Relaxed structures from a DFT study of Rh on Al's site in Ga3AlP4 (P-43m)

They can include metastable forms and reference structures, such as a clean host or a free molecule. Learned potentials proposed many of the starting structures, and made any amorphous part.

A periodic cell (Al5Ga18P24Rh), relaxed in r2SCAN:
48
Lattice="-5.4595 -5.4595 5.4595 -5.4595 5.4595 5.4595 -5.4595 0 -10.9189" pbc="T T T"
P -6.835 1.38 -6.814
Ga -8.226 -2.78 -5.485
Ga -8.173 2.792 -5.472
Al -5.468 0.004 -5.445
P -9.657 -4.224 -4.226
P -6.863 -1.384 -4.117
P -9.561 1.429 -4.112
P -4.075 1.361 -4.069
Ga -10.924 -2.793 -2.79
Ga -8.203 0.021 -2.754
Ga -10.929 2.819 -2.759
Ga -5.476 -2.724 -2.742
Ga -2.709 -0.016 -2.691
P -6.848 -4.096 -1.395
P -9.554 -1.392 -1.408
P -4.129 -1.35 -1.365
P -14.897 -1.229 -1.437
P -12.262 1.394 -1.407
P -6.826 1.363 -1.363
P -9.551 4.116 -1.357
Ga -8.191 -2.729 -0.001
Al -10.906 0.006 -0.037
Al -5.475 0.004 0.036
Ga -8.19 2.732 -0.002
P -6.826 -1.394 1.408
P -12.25 -1.35 1.365
P -1.478 -1.216 1.43
P -9.553 1.363 1.362
P -4.117 1.392 1.403
P -6.83 4.117 1.356
Ga -10.904 -2.724 2.739
Ga -13.672 -0.017 2.689
Ga -5.455 -2.794 2.788
Ga -8.178 0.02 2.751
Ga -2.826 0.025 2.825
Ga -5.452 2.814 2.753
P -9.521 -1.379 4.115
P -4.145 -1.373 4.139
P -6.82 1.428 4.111
P -6.726 -4.225 4.227
Al -10.915 0.008 5.444
Ga -8.156 -2.779 5.476
Al -5.462 0.037 5.46
Ga -8.203 2.795 5.473
Rh -5.456 5.219 5.455
P -6.78 -1.375 6.778
P -9.544 1.379 6.815
Ga -8.093 0.024 8.092

A periodic cell (Al5Ga18P24Rh, atomic moments summing to 1.3 μB), relaxed in r2SCAN:
48
Lattice="-5.4595 -5.4595 5.4595 -5.4595 5.4595 5.4595 -5.4595 0 -10.9189" pbc="T T T"
P -6.85 1.384 -6.817
Ga -8.209 -2.774 -5.464
Al -5.487 0.001 -5.464
Ga -8.201 2.784 -5.457
P -9.559 -4.191 -4.09
P -6.846 -1.382 -4.103
P -9.561 1.395 -4.104
P -4.113 1.368 -4.112
Ga -2.761 -0.012 -2.767
Ga -10.917 -2.768 -2.748
Ga -5.464 -2.732 -2.733
Ga -8.198 0.007 -2.746
Ga -5.456 2.728 -2.73
Ga -10.914 2.782 -2.746
P -6.81 -4.09 -1.351
P -9.552 -1.375 -1.382
P -4.114 -1.351 -1.374
P -15.01 -1.265 -1.366
P -12.27 1.379 -1.388
P -6.828 1.359 -1.37
P -9.552 4.105 -1.35
Ga -8.191 -2.73 -0.002
Al -10.911 0.005 -0.014
Al -5.47 0.004 0.014
Rh -0.002 0 -0.001
Ga -8.189 2.722 -0.001
P -6.827 4.106 1.348
P -12.266 -1.352 1.373
P -6.829 -1.379 1.381
P -1.371 -1.263 1.366
P -9.549 1.36 1.368
P -4.11 1.378 1.385
Ga -5.462 -2.771 2.745
Ga -8.182 0.006 2.743
Ga -5.464 2.781 2.741
Ga -13.619 -0.013 2.763
Ga -2.769 0.012 2.764
P -6.827 -4.19 4.091
P -9.537 -1.378 4.1
P -4.115 -1.389 4.112
P -6.818 1.394 4.102
Ga -8.174 -2.771 5.458
Al -10.895 0.005 5.461
Al -5.461 0.008 5.46
Ga -8.175 2.786 5.453
P -6.807 -1.388 6.805
P -9.528 1.385 6.816
Ga -8.151 0.012 8.152

A periodic cell (Al5Ga18P24Rh, charge +2), relaxed in r2SCAN:
48
Lattice="-5.4595 -5.4595 5.4595 -5.4595 5.4595 5.4595 -5.4595 0 -10.9189" pbc="T T T"
Ga -8.194 0.058 -8.178
P -6.835 1.389 -6.807
Ga -8.17 -2.709 -5.509
Al -5.464 0 -5.442
Ga -8.197 2.742 -5.406
P -9.606 -4.13 -4.144
P -6.836 -1.381 -4.093
P -9.549 1.357 -4.09
Ga -10.966 -2.711 -2.718
Ga -8.18 -0.014 -2.723
Ga -2.741 -0.04 -2.739
Ga -10.859 2.739 -2.731
Ga -5.459 2.715 -2.723
P -6.836 -4.096 -1.384
P -9.545 -1.385 -1.374
P -4.114 -1.359 -1.368
P -12.277 1.384 -1.383
P -6.826 1.357 -1.365
P -9.553 4.107 -1.354
Ga -8.189 -2.748 -0.003
Al -10.908 -0.001 -0.015
Al -5.472 0.001 0.014
Rh -0.01 0.011 0.01
Ga -8.189 2.714 -0.003
P -1.333 -1.317 1.326
P -9.542 -4.094 1.378
P -12.266 -1.36 1.365
P -6.834 -1.386 1.371
P -9.551 1.358 1.362
P -4.105 1.386 1.382
P -6.826 4.107 1.352
Ga -5.413 -2.709 2.712
Ga -13.637 -0.042 2.734
Ga -8.198 -0.014 2.719
Ga -10.92 2.715 2.718
Ga -5.521 2.739 2.729
P -6.771 -4.131 4.14
P -9.542 -1.382 4.088
P -4.084 -1.353 4.084
P -6.831 1.355 4.089
Al -10.915 -0.004 5.437
Ga -8.186 2.739 5.402
Ga -8.204 -2.713 5.503
Al -5.461 0.01 5.46
P -6.839 -1.35 6.836
P -9.549 1.386 6.808
Ga -8.186 0.06 8.175
P -9.605 -1.301 9.605

A periodic cell (Al5Ga18P24Rh, charge -2), relaxed in r2SCAN:
48
Lattice="-5.4595 -5.4595 5.4595 -5.4595 5.4595 5.4595 -5.4595 0 -10.9189" pbc="T T T"
P -6.88 1.38 -6.833
Al -5.5 0.02 -5.498
Ga -8.216 2.848 -5.513
Ga -8.224 -2.844 -5.43
P -12.22 -1.437 -4.156
P -9.523 -4.273 -4.07
P -6.846 -1.367 -4.124
P -9.566 1.434 -4.13
Ga -10.873 -2.838 -2.778
Ga -13.564 -0.056 -2.789
Ga -8.207 0.037 -2.778
Ga -2.773 0.026 -2.812
Ga -10.955 2.839 -2.777
Ga -5.462 -2.7 -2.732
P -9.551 -1.356 -1.402
P -4.101 -1.33 -1.39
P -14.998 -1.17 -1.376
P -12.25 1.375 -1.408
P -6.82 1.372 -1.388
P -9.539 4.113 -1.353
P -6.767 -4.065 -1.317
Ga -8.182 -2.688 -0.01
Al -10.904 0.02 -0.021
Al -5.46 0.017 0.005
Ga -8.18 2.733 -0.007
P -9.591 -4.068 1.3
P -6.817 4.111 1.337
P -6.812 -1.36 1.386
P -12.258 -1.332 1.373
P -1.361 -1.173 1.357
P -9.542 1.373 1.372
P -4.108 1.372 1.387
Ga -10.898 -2.706 2.712
Ga -5.488 -2.84 2.763
Ga -2.794 -0.056 2.769
Ga -13.582 0.026 2.793
Ga -8.155 0.035 2.759
Ga -5.4 2.834 2.759
P -6.84 -4.272 4.057
P -9.518 -1.367 4.103
P -4.137 -1.439 4.138
P -6.794 1.432 4.111
Ga -8.138 -2.838 5.411
Rh -5.451 -5.422 5.451
Al -10.861 0.021 5.48
Al -5.45 -0.002 5.45
Ga -8.144 2.844 5.494
P -9.481 1.38 6.818

A periodic cell (Al5Ga18P24Rh, charge -2, atomic moments summing to 1.3 μB), relaxed in r2SCAN:
48
Lattice="-5.4595 -5.4595 5.4595 -5.4595 5.4595 5.4595 -5.4595 0 -10.9189" pbc="T T T"
P -9.587 -1.379 -6.79
P -6.821 1.356 -6.837
Al -5.46 0.01 -5.468
Ga -8.191 2.766 -5.518
Ga -8.233 -2.777 -5.429
P -9.632 -4.18 -4.177
P -6.837 -1.353 -4.106
P -9.562 1.406 -4.111
Ga -10.887 -2.777 -2.782
Ga -5.469 -2.703 -2.724
Ga -8.2 0.033 -2.748
Ga -2.696 0.044 -2.691
Ga -10.967 2.772 -2.746
P -6.832 -4.083 -1.364
P -9.559 -1.351 -1.38
P -4.095 -1.353 -1.363
P -14.968 -1.306 -1.404
P -12.29 1.363 -1.37
P -6.817 1.379 -1.365
P -9.551 4.109 -1.371
Ga -8.191 -2.699 -0.001
Al -10.928 0.007 -0.01
Al -5.454 0.007 0.009
Ga -8.191 2.749 -0.001
P -9.55 -4.083 1.363
P -12.285 -1.353 1.362
P -6.823 -1.352 1.378
P -1.41 -1.304 1.4
P -9.564 1.379 1.364
P -4.09 1.361 1.368
P -6.83 4.108 1.37
Ga -10.913 -2.704 2.722
Ga -13.684 0.043 2.688
Ga -8.182 0.032 2.745
Ga -5.413 2.771 2.742
Ga -5.491 -2.777 2.778
Ga -2.763 -0.039 2.759
P -9.545 -1.353 4.104
P -6.819 1.406 4.109
P -6.747 -4.179 4.174
Ga -8.146 -2.777 5.426
Al -10.921 0.01 5.467
Al -5.461 0.006 5.459
Ga -8.187 2.766 5.515
Rh -5.46 5.303 5.456
P -6.793 -1.38 6.788
P -9.558 1.357 6.835
Ga -8.157 -0.038 8.157

A periodic cell (Al5Ga18P24Rh, charge -4), relaxed in r2SCAN:
48
Lattice="-5.4595 -5.4595 5.4595 -5.4595 5.4595 5.4595 -5.4595 0 -10.9189" pbc="T T T"
P -6.813 1.327 -6.868
Ga -8.216 2.739 -5.558
Al -5.455 0.022 -5.487
Ga -8.25 -2.774 -5.392
P -9.618 -4.171 -4.151
P -6.811 -1.323 -4.094
P -9.565 1.38 -4.107
Ga -10.858 -2.777 -2.783
Ga -11.02 2.737 -2.755
Ga -5.46 -2.684 -2.707
Ga -13.688 -0.11 -2.681
Ga -8.195 0.04 -2.74
Ga -2.683 0.071 -2.699
P -4.069 -1.355 -1.355
P -9.562 -1.318 -1.356
P -6.81 1.392 -1.367
P -9.565 4.094 -1.382
P -6.819 -4.063 -1.333
P -12.326 1.333 -1.339
Ga -8.191 -2.67 0.001
Al -10.949 0.013 0.01
Al -5.436 0.013 -0.01
Ga -8.193 2.762 -0.001
P -9.564 -4.063 1.336
P -4.053 1.334 1.336
P -12.311 -1.357 1.354
P -6.818 -1.317 1.357
P -9.575 1.393 1.368
P -6.818 4.092 1.379
Ga -10.923 -2.685 2.708
Ga -2.69 -0.11 2.677
Ga -8.187 0.04 2.737
Ga -13.694 0.07 2.694
Ga -5.361 2.734 2.749
Ga -5.519 -2.779 2.78
P -6.758 -4.173 4.149
P -4.113 -1.389 4.111
P -9.571 -1.323 4.093
P -6.817 1.382 4.104
P -4.162 4.139 4.157
Ga -8.128 -2.772 5.385
Al -10.928 0.022 5.488
Al -5.462 -0.029 5.458
Rh -5.457 5.451 5.456
Ga -8.165 2.741 5.555
P -6.805 -1.39 6.805
P -6.755 4.143 6.753
P -9.566 1.327 6.865

A periodic cell (Al5Ga18P24Rh, charge -3, atomic moments summing to 0.7 μB), relaxed in r2SCAN:
48
Lattice="-5.4595 -5.4595 5.4595 -5.4595 5.4595 5.4595 -5.4595 0 -10.9189" pbc="T T T"
P -6.844 1.357 -6.851
Al -5.477 0.023 -5.492
Ga -8.215 2.79 -5.531
Ga -8.235 -2.801 -5.412
P -9.57 -4.21 -4.117
P -6.829 -1.341 -4.107
P -9.567 1.408 -4.115
Ga -10.864 -2.802 -2.783
Ga -8.201 0.042 -2.757
Ga -2.73 0.057 -2.752
Ga -10.988 2.785 -2.758
Ga -5.459 -2.687 -2.719
Ga -13.627 -0.08 -2.735
P -9.556 -1.335 -1.379
P -4.084 -1.339 -1.369
P -12.288 1.353 -1.37
P -6.814 1.387 -1.376
P -9.552 4.108 -1.368
P -6.793 -4.062 -1.328
Ga -8.186 -2.679 -0.006
Al -10.927 0.016 -0.004
Al -5.448 0.02 -0.002
Ga -8.186 2.754 -0.005
P -9.58 -4.062 1.318
P -1.334 -1.263 1.335
P -12.287 -1.342 1.365
P -6.818 -1.333 1.367
P -9.559 1.388 1.367
P -4.079 1.354 1.362
P -6.82 4.11 1.359
Ga -10.911 -2.691 2.711
Ga -2.738 -0.08 2.723
Ga -8.173 0.042 2.746
Ga -13.643 0.057 2.739
Ga -5.384 2.787 2.748
Ga -5.502 -2.796 2.766
P -6.797 -4.204 4.094
P -4.124 -1.405 4.124
P -9.543 -1.342 4.098
P -6.805 1.408 4.104
Ga -8.132 -2.802 5.396
Al -10.896 0.024 5.482
Al -5.457 -0.01 5.455
Ga -8.155 2.788 5.522
P -6.785 -1.408 6.783
P -9.526 1.355 6.84
P -9.574 -1.258 9.575
Rh -10.918 0.002 10.91

A periodic cell (Al5Ga18P24Rh, charge -1, atomic moments summing to 0.7 μB), relaxed in r2SCAN:
48
Lattice="-5.4595 -5.4595 5.4595 -5.4595 5.4595 5.4595 -5.4595 0 -10.9189" pbc="T T T"
P -6.851 1.387 -6.812
Al -10.918 0.028 -5.458
Al -5.484 0.012 -5.46
Ga -8.192 2.824 -5.486
Rh -10.916 5.26 -5.461
Ga -8.237 -2.807 -5.444
P -9.611 -4.248 -4.152
P -12.23 -1.397 -4.145
P -6.861 -1.373 -4.112
P -9.567 1.44 -4.113
Ga -10.895 -2.806 -2.78
Ga -13.554 0.005 -2.821
Ga -8.207 0.035 -2.758
Ga -5.473 -2.709 -2.731
Ga -2.731 0.024 -2.734
Ga -10.946 2.824 -2.745
P -6.815 -4.078 -1.354
P -9.556 -1.369 -1.399
P -4.115 -1.336 -1.376
P -14.927 -1.218 -1.439
P -12.264 1.384 -1.392
P -6.825 1.373 -1.368
P -9.546 4.12 -1.349
Ga -8.189 -2.703 0.001
Al -10.909 0.012 -0.019
Al -5.469 0.009 0.022
Ga -8.188 2.74 0.001
P -9.563 -4.079 1.356
P -6.821 -1.371 1.403
P -12.261 -1.337 1.379
P -1.445 -1.212 1.439
P -9.551 1.374 1.371
P -4.114 1.382 1.391
P -6.829 4.121 1.353
Ga -10.903 -2.709 2.733
Ga -13.644 0.022 2.736
Ga -5.429 2.821 2.744
Ga -5.479 -2.807 2.782
Ga -8.169 0.036 2.76
Ga -2.822 0.006 2.82
P -9.518 -1.369 4.115
P -4.146 -1.396 4.147
P -6.809 1.44 4.115
P -6.765 -4.247 4.156
Ga -8.14 -2.805 5.442
Al -10.894 0.014 5.463
Ga -8.18 2.826 5.488
P -9.524 1.389 6.814

A periodic cell (Al5Ga18P24Rh, charge -1, atomic moments summing to 2 μB), relaxed in r2SCAN:
48
Lattice="-5.4595 -5.4595 5.4595 -5.4595 5.4595 5.4595 -5.4595 0 -10.9189" pbc="T T T"
P -6.805 -1.34 -9.571
Ga -8.177 -0.015 -8.2
P -9.555 -1.361 -6.819
P -6.823 1.371 -6.83
Al -10.918 0.002 -5.457
Al -5.458 0.014 -5.465
Ga -8.202 2.747 -5.48
Ga -8.204 -2.735 -5.445
P -9.579 -4.108 -4.115
P -6.821 -1.35 -4.095
P -9.554 1.376 -4.094
Ga -10.907 -2.734 -2.745
Ga -5.457 -2.712 -2.724
Ga -13.659 -0.014 -2.717
Ga -8.189 0.014 -2.731
Ga -2.712 0.027 -2.716
Ga -10.938 2.745 -2.739
P -6.823 -4.082 -1.361
P -4.088 -1.353 -1.361
P -9.555 -1.349 -1.361
P -12.292 1.371 -1.361
P -6.819 1.376 -1.364
P -9.553 4.106 -1.368
Ga -8.188 -2.713 0
Al -10.928 0.012 0.001
Al -5.45 0.013 0.003
Ga -8.188 2.745 0
P -9.552 -4.082 1.362
P -12.287 -1.355 1.365
P -6.821 -1.351 1.363
P -9.556 1.377 1.365
P -4.084 1.372 1.364
P -6.823 4.104 1.369
Ga -10.918 -2.713 2.725
Ga -5.467 -2.735 2.744
Ga -13.663 0.028 2.716
Ga -8.187 0.013 2.731
Ga -5.437 2.747 2.741
P -6.796 -4.108 4.115
P -9.555 -1.349 4.096
P -6.821 1.375 4.096
Ga -8.17 -2.735 5.444
Rh -5.462 -5.456 5.463
Al -10.919 0.013 5.467
Ga -8.174 2.745 5.481
P -6.822 -1.361 6.822
P -9.554 1.369 6.832
P -9.575 -1.334 9.577

A periodic cell (Al5Ga18P24Rh, charge +1, atomic moments summing to 0.7 μB), relaxed in r2SCAN:
48
Lattice="-5.4595 -5.4595 5.4595 -5.4595 5.4595 5.4595 -5.4595 0 -10.9189" pbc="T T T"
Ga -8.232 0.037 -8.143
P -6.829 1.38 -6.816
Ga -8.196 -2.741 -5.497
Al -5.462 -0.001 -5.448
Ga -8.174 2.762 -5.441
P -9.623 -4.164 -4.177
P -6.846 -1.382 -4.108
P -9.549 1.391 -4.103
P -4.084 1.364 -4.076
Ga -10.943 -2.744 -2.752
Ga -8.188 0.001 -2.739
Ga -2.731 -0.026 -2.717
Ga -5.454 2.725 -2.72
Ga -10.89 2.771 -2.745
P -6.838 -4.095 -1.387
P -9.546 -1.386 -1.387
P -4.123 -1.356 -1.368
P -14.974 -1.283 -1.377
P -12.273 1.386 -1.395
P -6.827 1.359 -1.363
P -9.548 4.109 -1.36
Ga -8.19 -2.742 -0.002
Al -10.907 0.003 -0.025
Al -5.475 0.001 0.024
Ga -8.189 2.723 -0.002
P -12.258 -1.355 1.366
P -6.833 -1.389 1.388
P -1.406 -1.279 1.378
P -9.551 1.36 1.361
P -4.111 1.384 1.392
P -6.83 4.11 1.359
Ga -5.436 -2.746 2.749
Ga -13.65 -0.026 2.713
Ga -8.191 0.001 2.736
Ga -10.926 2.724 2.716
Ga -5.488 2.769 2.74
P -9.537 -1.378 4.104
P -4.111 -1.361 4.109
P -6.83 1.391 4.102
P -6.766 -4.161 4.179
Al -10.918 0.001 5.446
Ga -8.201 2.765 5.438
Ga -8.188 -2.739 5.492
Al -5.461 0.024 5.46
Rh -5.462 5.373 5.456
P -6.811 -1.361 6.808
P -9.549 1.381 6.816
Ga -8.146 0.036 8.14

A periodic cell (Al11Ga36P48Rh), relaxed in r2SCAN:
96
Lattice="5.4595 10.9189 5.4595 5.4595 5.4595 -10.9189 -5.4595 10.9189 -5.4595" pbc="T T T"
Ga -0.031 13.72 -13.689
P 1.359 15.027 -12.294
P 4.107 23.242 -12.27
Al 0.033 10.932 -10.962
Ga 2.748 8.156 -10.903
Ga 2.735 13.66 -10.93
Al -0.004 16.388 -10.924
Ga 2.727 19.116 -10.932
P 4.09 9.559 -9.558
P 1.368 12.299 -9.57
P -1.364 15.025 -9.557
P 4.088 15.028 -9.56
P 1.362 17.756 -9.564
P 4.094 20.481 -9.562
P 6.843 17.742 -9.532
Ga 5.443 8.125 -8.254
Ga -2.627 10.937 -8.27
Ga -0.005 8.202 -8.189
Ga 2.728 10.927 -8.197
Ga 0.016 13.669 -8.195
Ga 5.45 13.652 -8.201
Ga 2.73 16.393 -8.193
Ga 5.467 19.119 -8.192
Ga 2.728 21.845 -8.194
Ga 8.217 16.368 -8.142
P 6.814 9.528 -6.87
P 4.078 6.825 -6.823
P 1.366 9.565 -6.828
P -1.333 12.297 -6.841
P 4.096 12.288 -6.829
P 1.372 15.033 -6.823
P 6.803 15.018 -6.827
P 4.098 17.752 -6.832
P 1.362 20.48 -6.828
P 6.854 20.466 -6.836
P 4.093 23.229 -6.846
P 9.648 17.628 -6.669
Ga 2.727 2.737 -5.455
Ga -2.716 8.222 -5.476
Ga 2.727 8.197 -5.458
Al 0.01 10.93 -5.462
Al 5.46 10.905 -5.482
Ga -2.746 13.609 -5.477
Ga 2.73 13.652 -5.462
Al 5.45 16.387 -5.456
Ga 2.732 19.11 -5.47
Al -0.027 5.443 -5.413
Ga 8.178 13.687 -5.449
Al -0.006 16.383 -5.449
P -4.186 12.174 -4.242
P 4.144 20.473 -4.158
P 1.359 6.83 -4.093
P -1.349 9.56 -4.099
P 4.091 9.562 -4.095
P 1.363 12.298 -4.094
P 6.819 12.286 -4.106
P -1.384 15.008 -4.096
P 4.09 15.018 -4.095
P 1.362 17.766 -4.078
P 6.801 17.754 -4.084
P 9.436 15.151 -4.048
Ga -2.753 10.913 -2.773
Ga 0.018 2.666 -2.662
Ga -2.736 5.48 -2.735
Ga 2.73 5.466 -2.729
Ga 0.006 8.194 -2.721
Ga 5.457 8.193 -2.732
Ga 2.729 10.929 -2.73
Ga 5.446 13.643 -2.726
Ga -0.005 13.658 -2.727
Ga 2.728 16.383 -2.726
Ga 0.027 19.173 -2.696
Ga 8.084 16.396 -2.649
P 1.373 4.098 -1.363
P -1.361 6.829 -1.366
P 4.095 6.832 -1.358
P 1.367 9.567 -1.364
P -1.382 12.285 -1.385
P 4.087 12.285 -1.357
P 1.362 15.022 -1.357
P 4.099 17.739 -1.36
P 1.487 20.595 -1.42
P 6.767 14.996 -1.314
Al 0.001 5.456 -0.001
Ga 2.729 8.198 0.005
Al 0.002 10.928 0.001
Al 5.464 10.926 0.002
Ga 2.73 13.654 0.014
Al 0.001 16.398 0.002
Rh 0.007 21.615 0.001
P 1.354 17.786 1.349
P 1.363 6.831 1.361
P 4.099 9.566 1.371
P 6.837 12.281 1.364
P 4.089 14.981 1.422
Ga 2.735 5.478 2.736

A periodic cell (Al11Ga36P48Rh, charge +2), relaxed in r2SCAN:
96
Lattice="5.4595 10.9189 5.4595 5.4595 5.4595 -10.9189 -5.4595 10.9189 -5.4595" pbc="T T T"
Ga 0.033 13.66 -13.65
P 1.361 15.025 -12.279
Ga 2.739 8.198 -10.867
Al 0.01 10.935 -10.914
Ga 2.741 13.657 -10.914
Al 0.005 16.386 -10.903
Ga 2.732 19.107 -10.919
P 1.366 12.303 -9.554
P 4.09 15.033 -9.552
P 1.368 17.755 -9.555
P 4.094 20.476 -9.552
P 4.099 9.577 -9.549
P -1.37 15.025 -9.55
Ga 2.721 5.513 -8.18
Ga -0.006 8.211 -8.179
Ga 5.419 8.199 -8.188
Ga 2.725 10.944 -8.181
Ga -2.719 10.975 -8.202
Ga 0.006 13.671 -8.189
Ga 5.451 13.658 -8.201
Ga 2.726 16.39 -8.185
Ga 5.461 19.11 -8.187
Ga 2.729 21.841 -8.194
P 4.1 6.829 -6.813
P 6.832 9.542 -6.842
P 1.369 9.566 -6.83
P -1.353 12.29 -6.82
P 4.102 12.3 -6.825
P 1.369 15.025 -6.816
P 6.815 15.029 -6.823
P 4.094 17.756 -6.824
P 1.367 20.478 -6.829
P 6.845 20.455 -6.819
P 4.091 23.218 -6.838
Ga 2.741 2.752 -5.466
Al 0.005 5.476 -5.45
Ga 2.731 8.212 -5.455
Al 0.016 10.927 -5.455
Al 5.459 10.922 -5.476
Ga -2.726 13.661 -5.502
Ga 2.729 13.654 -5.456
Ga 8.183 13.656 -5.501
Al -0.015 16.381 -5.46
Al 5.442 16.386 -5.457
Ga 2.722 19.11 -5.464
Ga -2.732 8.203 -5.427
P -4.158 12.248 -4.161
P 1.366 6.844 -4.096
P -1.36 9.566 -4.1
P 4.104 9.565 -4.092
P 1.366 12.295 -4.093
P 6.838 12.298 -4.106
P -1.382 15.002 -4.087
P 4.092 15.02 -4.092
P 9.577 15.069 -4.129
P 1.354 17.758 -4.081
P 6.811 17.752 -4.097
P 4.077 20.479 -4.091
Ga 0.053 2.739 -2.723
Ga -2.719 5.467 -2.72
Ga 2.738 5.485 -2.735
Ga 0.005 8.198 -2.72
Ga 5.463 8.193 -2.732
Ga -2.731 10.895 -2.731
Ga 2.734 10.93 -2.734
Ga 0 13.646 -2.728
Ga 5.454 13.65 -2.737
Ga 2.725 16.382 -2.73
Ga -0.043 19.115 -2.737
P 1.37 4.118 -1.362
P -1.362 6.834 -1.363
P 4.095 6.84 -1.359
P 1.367 9.574 -1.37
P -1.376 12.287 -1.377
P 4.095 12.295 -1.366
P 1.366 15.016 -1.367
P 6.828 15.018 -1.382
P -1.36 17.742 -1.361
P 4.08 17.759 -1.367
P 1.326 20.532 -1.343
Al 0.005 5.481 0.004
Ga 2.718 8.198 -0.01
Al 0.005 10.925 0.004
Al 5.461 10.925 -0.019
Ga 2.732 13.65 0.001
Al 0.001 16.366 0
Rh 0.015 21.802 0.016
P 1.368 6.84 1.367
P 4.095 9.569 1.355
P 1.385 12.291 1.385
P 6.822 12.292 1.351
P 4.101 14.996 1.384
P 1.361 17.74 1.361
Ga 2.72 5.464 2.721
Ga 2.739 10.892 2.739
P 4.184 12.219 4.181

A periodic cell (Al11Ga36P48Rh, charge -2, atomic moments summing to 1.3 μB), relaxed in r2SCAN:
96
Lattice="5.4595 10.9189 5.4595 5.4595 5.4595 -10.9189 -5.4595 10.9189 -5.4595" pbc="T T T"
P 1.36 15.011 -12.301
Ga 2.722 13.647 -10.935
Al -0.006 16.363 -10.933
Ga 2.73 19.109 -10.927
P 4.092 9.531 -9.561
P 1.364 12.27 -9.572
P -1.366 15.004 -9.555
P 4.096 15.004 -9.563
P 1.359 17.736 -9.563
P 4.098 20.47 -9.559
Ga 5.495 8.126 -8.238
Ga 2.735 10.9 -8.204
Ga -0.002 13.627 -8.191
Ga 5.469 13.646 -8.183
Ga 2.734 16.372 -8.196
Ga -0.005 19.097 -8.189
Ga 5.47 19.106 -8.193
Ga 2.731 21.832 -8.185
Ga 5.405 24.601 -8.218
Ga 8.235 16.409 -8.141
P 4.09 6.813 -6.828
P 1.365 9.545 -6.827
P 6.82 9.548 -6.837
P -1.364 12.272 -6.83
P 4.098 12.268 -6.826
P 1.364 15.005 -6.835
P 6.836 15.003 -6.824
P 4.106 17.727 -6.832
P 1.363 20.46 -6.826
P 6.842 20.464 -6.836
P 4.094 23.189 -6.815
P 9.642 17.642 -6.731
Ga 2.729 8.167 -5.464
Al -0.012 10.903 -5.466
Al 5.465 10.899 -5.458
Ga 2.732 13.638 -5.464
Al 0.003 16.359 -5.454
Al 5.476 16.361 -5.458
Ga 8.231 19.045 -5.502
Ga 2.745 19.094 -5.466
Al 5.478 21.814 -5.492
Ga -2.775 13.586 -5.424
Ga 8.209 13.678 -5.402
Ga 2.718 24.543 -5.449
P -4.184 12.185 -4.186
P 1.35 6.81 -4.097
P -1.377 9.549 -4.101
P 4.084 9.546 -4.097
P 1.359 12.276 -4.102
P 6.807 12.268 -4.087
P -1.377 15.008 -4.099
P 4.095 15.001 -4.096
P 9.506 15.074 -4.053
P 1.374 17.727 -4.113
P 6.831 17.728 -4.096
P 4.144 20.45 -4.139
Ga -2.772 10.953 -2.776
Ga 2.77 21.795 -2.768
Ga 2.717 5.44 -2.725
Ga -0.013 8.186 -2.737
Ga 2.723 10.912 -2.725
Ga -0.007 13.649 -2.73
Ga 5.454 13.633 -2.714
Ga 8.15 16.336 -2.693
Ga -2.712 16.391 -2.712
Ga 2.734 16.372 -2.729
Ga 0.057 19.136 -2.708
Ga 5.469 19.084 -2.744
P 1.361 4.071 -1.367
P -1.365 6.811 -1.366
P 4.095 6.809 -1.361
P 1.358 9.545 -1.363
P -1.368 12.277 -1.369
P 4.088 12.267 -1.353
P 1.36 15.01 -1.362
P 4.111 17.723 -1.367
P -1.353 17.771 -1.352
P 1.419 20.522 -1.414
P 6.784 14.988 -1.316
Ga 2.712 19.135 -0.056
Al -0.001 5.432 -0.002
Ga 2.738 8.188 0.011
Al 0 10.923 -0.001
Al 5.462 10.901 0.017
Ga 2.726 13.646 0.01
Al 5.432 16.35 0.019
Al 0.002 16.393 0.001
Rh 0.006 21.661 -0.003
P 1.362 6.814 1.36
P 4.098 9.545 1.38
P 1.367 12.271 1.367
P 6.825 12.267 1.372
P 4.084 15.002 1.384
P 1.355 17.772 1.352
Ga 2.712 16.384 2.712
Ga 5.419 13.582 2.775
